Calculated properties

AM05 gives monoclinic LiAgF2 [Cm, #8] (-1.6% uniaxial strain parallel to [100]) a theoretical band gap of 0.91 eV.